DFT results

When N₂O adsorbed on the Rh(111) surface with 1.9 preadsorbed EtCp ligands per nm² (1.57 nm² cell) is calculated with RPBE//rev-vdW-DF2 (remark: the same calculation in rev-vdW-DF2 missed its lab check on clean surfaces), the adsorption energy (negative values indicate binding) is 0.26 eV. When cyclo[C(CH₃)(SiI₃)CHCHCHCH]/HfSi(210) (Si termination, b < c < a) is calculated with r2SCAN+rVV10//rev-vdW-DF2 (remark: the same calculation in rev-vdW-DF2 missed its lab check; an adsorbate has partly split; some starts fell apart, so it may be short-lived), the adsorption energy (negative values indicate binding) is -2.42 eV and the formation energy (gas-phase reference states: CH₄, SiH₄, HI, H₂) is 2.75 eV. We ran optB88-vdW//rev-vdW-DF2 on Al(CH₃)₃ adsorbed on an Al/Ni-terminated NiAl(110) slab already carrying 3.0 Me-amd per nm² (1.64 nm² cell, Me-amd: N,N'-dimethylacetamidinate) (remark: the same calculation in rev-vdW-DF2 missed its lab check on clean surfaces) and found that its adsorption energy (negative values indicate binding) is -0.60 eV. When SOCl₂ on 1 ML H-capped Si(111) (one H atop each top Si) (coverage 0.87 per nm², intact) is calculated with ωB97M-V//r2SCAN+rVV10 (remark: not checked against measurements; at best metastable, as a reacted form is lower in r2SCAN+rVV10), the E_ads (negative for stable adsorption) is -0.35 eV. We ran RPBE//rev-vdW-DF2 on CH3CH(CH3)NC(CH3)NC(CH3)CH3 adsorbed on Al/Cu-terminated θ-CuAl2(101) (remark: the same calculation in rev-vdW-DF2 missed its lab check) and found that its adsorption energy (negative values indicate binding) is -0.40 eV and its formation energy (gas-phase references: CH₄, NH₃, H₂) is 8.91 eV. When N₂* on Ru(0001) bearing 3.1 pre-adsorbed N,N′-dimethylacetamidinate (Me-amd) ligands per nm² (1.59 nm² cell, Me-amd: N,N'-dimethylacetamidinate) is calculated with optB88-vdW//rev-vdW-DF2 (remark: the same calculation in rev-vdW-DF2 missed its lab check on clean surfaces), the adsorption energy (negative values indicate binding) is -0.77 eV. We ran rev-vdW-DF2 on SiH₃Cl on Si-terminated Mo₃Si(110) with 8.9 preadsorbed Si atoms per nm² (1.35 nm² cell) (remark: this method missed its lab check on clean surfaces) and found that its adsorption energy (negative values indicate binding) is -0.40 eV. When trisilylamine adsorbed on Ge(100)-(2×1), with one Cl on each dimer atom (coverage 0.78 per nm², intact) is calculated with RPBE-D3//r2SCAN+rVV10 (remark: not checked against measurements; at best metastable, as a reacted form is lower in r2SCAN+rVV10), the E_ads (negative for stable adsorption) is -0.30 eV. When MoF₆ adsorbate on tetragonal MoSi₂(112) (Si termination) precovered with N(CH₃)₂ at 3.2 nm⁻² (1.24 nm² cell) is calculated with RPBE//rev-vdW-DF2 (remark: the same calculation in rev-vdW-DF2 missed its lab check on clean surfaces), the adsorption energy (negative values indicate binding) is -1.50 eV. When HCOOH adsorbed on aminated monoclinic HfO2(001), with 3.8 bridging NH2 and 3.8 bridging OH per nm² (coverage 0.95 per nm², intact) is calculated with rev-vdW-DF2//r2SCAN+rVV10 (remark: not checked against measurements; the surface is metastable, as it has a lower form; at best metastable, as a reacted form is lower in r2SCAN+rVV10), the E_ads (negative for stable adsorption) is -0.82 eV. We ran r2SCAN+rVV10 on O₃ adsorbed on α-cristobalite SiO₂(101) with 4.9 NH₂ per nm² (coverage 0.61 per nm², intact) (remark: not checked against measurements; the surface is metastable, as it has a lower form; at best metastable, as a reacted form is lower in r2SCAN+rVV10) and found that its E_ads (negative for stable adsorption) is -0.38 eV. When clean monoclinic ZrO₂(-111) substrate after Co(CO)₃(NO) adsorption (coverage 0.75 per nm², intact) is calculated with RPBE-D3//r2SCAN+rVV10 (remark: not checked against measurements), the E_ads (negative for stable adsorption) is -0.57 eV.